Task: estimate the r²SCAN+rVV10 result for C10H8ClMnN3O2 [P-1].
Answer: electrons per atom (filled shells, N 2p) 3.2, band centre from the valence band top (filled shells, N 2p) -5.51 eV, electrons per atom (filled shells, H 1s) 0.6, band centre from the valence band top (filled shells, H 1s) -6.80 eV, electrons per atom (filled shells, Cl 3p) 5.7 and band centre from the valence band top (filled shells, Cl 3p) -3.09 eV

Q: What does r²SCAN shifted to the HSE06 gap give for Ca2H3Cl [P-3m1]?
A: The computed onset above band gap is 0.33 eV, the onset of direct absorption at 10 per μm is 3.21 eV, the direct absorption at 589 nm is 0.00 per μm and the efficiency of an ideal solar cell 0.5 μm thick by direct absorption is 5.8 %.

Task: estimate the hybrid DFT (HSE06) result for Cr2Ca2N3 [C2/m].
Answer: computed band gap 0.0 eV

Q: What does DFT (r2SCAN) give for TaAmNaKO5 [P4/nmm]?
A: The energy of formation is -2.8 eV/atom.